Crystal, Space group, Case, Theory, Remark, Result
FeCoPdNi intermetallic, "P4mm, #99", "(110) facet, thickness t = 3.6 Å", r²SCAN, doubtful, spin polarisation near the Fermi level -56.53 %
ordered MgS₀.₅Se₀.₅, "I4̄2d, #122", "(110) facet, thickness t = 10.2 Å", GAM, -, calculated smallest direct gap 2.795 eV
ordered Ta₀.₅Nb₀.₅MoC, "P3m1, #156", "Ta-site W, 1 out of 4", r²SCAN, -, lattice constant a 3.093 Å; lattice constant c 9.482 Å; mean distance from the doped site to its 3 nearest neighbours 2.135 Å; change in volume per atom -0.654 %
gold copper germanide Au₈CuGe₂, "C2/m, #12", "(010) facet, thickness t = 5.3 Å", HSE06, doubtful: it includes the strain energy of another functional's geometry, surface energy 0.7 J/m2
Nb₅Mo₄ intermetallic, "P3̄m1, #164", "(101̄0) facet, thickness t = 7.8 Å", LDA, -, calculated band gap 0.0 eV
Zr₃Ti₃Ge₂P, "P6̄2m, #189", -, GGA-PBEsol, -, volume 17 Å³/atom
ordered Sn₀.₅Ge₀.₅Se, "P3m1, #156", "Ge-site Bi (site 2 of 3), 1 out of 9", GGA-PBEsol, -, substitution energy 0.3 eV
Ti₈Si₄CdSb₁₁, "Imm2, #44", -, HSE03+SOC, -, density of states within about 0.4 eV of the Fermi level 0.369 states/eV per atom
CaPb₃Ge₂O₈, "C2, #5", -, HSE06, doubtful, hole mass (harmonic mean over directions) 1.506 m_e
cadmium tantalum niobium oxide Cd₂TaNbO₇, "Cm, #8", -, GGA-PBEsol, -, onset of strong absorption (10 per μm) 3.745 eV; reflectance at 589 nm 12.93 %; refractive index at 589 nm 2.123; extinction coefficient at 589 nm 0.000; refractive index at 193 nm 2.195; extinction coefficient at 193 nm 0.866
Zr₄NbCN₄, "R3m, #160", "neutral N vacancy defect (site 1 of 4), 30-atom supercell, elemental reference states", PET-MAD-S 1.6 (machine-learned potential), -, formation energy 3.2 eV
D022 vanadium trialuminide, "I4/mmm, #139", "Al-site Re (site 2 of 2), 1 out of 27", optB86b-vdW, -, density of states within about 0.4 eV of the Fermi level 0.472 states/eV per atom